Calculations on tetragonal Ni₆CoFe in P4/mmm, tetragonal with GGA-PBEsol yield a volume of 10.5 Å³/atom.

Calculations on orthorhombic Pt₂Co₃Fe₃ in Fmmm, orthorhombic with GGA-PBEsol yield a volume of 12.0 Å³/atom.

Calculations on monoclinic RuBaN₃ in C2/m, monoclinic with PET-OMAD-S (machine-learned potential) yield a bulk modulus of 57 GPa.

Calculations on rhombohedral InAlS₂ in R3m, rhombohedral with PET-OMAD-S (machine-learned potential) yield an energy of formation of -0.80 eV/atom.

Calculations on orthorhombic SnNi₅ in Cmmm, orthorhombic (biaxially strained by +3% in the (001) plane, cell otherwise fixed) with GGA-PBEsol yield a density of states within about 0.2 eV of the Fermi level of 1.573 states/eV per atom, an energy relative to the unstrained cell of 25.56 meV/atom and a mean in-plane stress, positive in tension of 10.87 GPa.

With BEEF-vdW, we obtain for rhombohedral CrPbF₆ in R3̄m, rhombohedral a volume of 13.9 Å³/atom.

Calculations on tetragonal Ni₃CoHf₄Ge₄ in I4̄2m, tetragonal with BLYP yield a density of states within about 0.4 eV of the Fermi level of 0.638 states/eV per atom.

With r2SCAN+rVV10, we obtain for rhombohedral AlTi₃Mn₂S₈ in R3̄m, rhombohedral a net moment of 0.50 μB/atom.

Calculations on monoclinic Sc₃SiCP₂N in Pm, monoclinic with r2SCAN meta-GGA yield a volume of 15.7 Å³/atom.

With GGA-PBEsol, we obtain for hexagonal Fe₂LaGe in P6₃/mmc, hexagonal a volume of 18.4 Å³/atom.

Calculations on In2Al3As3P2 in Imm2 with OFR2 yield a hole mass (harmonic mean over directions) of 0.234 m_e.

With GGA-PBEsol, we obtain for cubic VTa₃C₄ in Pm3̄m, cubic (uniaxial [001] strain of +1.6%) a calculated band gap of 0.00 eV.

With DFT-LDA, we obtain for TiTa2Fe3 in P4/mmm an orbital moment of the most magnetic element of 0.021 μB, a Poisson's ratio (Hill average) of 0.366, a longitudinal speed of sound in a polycrystal of 5.257 km/s, a transverse speed of sound in a polycrystal of 2.415 km/s and an elastic Debye temperature of 344.6 K.

Calculations on rhombohedral Pd₃IrY₂ in R3̄m, rhombohedral (under 12 GPa) with r2SCAN meta-GGA yield a change in volume of -6.592 %.

With r2SCAN meta-GGA, we obtain for hexagonal Cu₂LuYSi₂ in P6̄m2, hexagonal (same cell size and shape as LuScCu₂Si₂) a density of states within about 0.4 eV of the Fermi level of 0.320 states/eV per atom.

With r2SCAN meta-GGA, we obtain for hexagonal In₃Pd₂ in P6₃/mmc, hexagonal (remark: doubtful) a density of states within about 0.2 eV of the Fermi level of 0.455 states/eV per atom.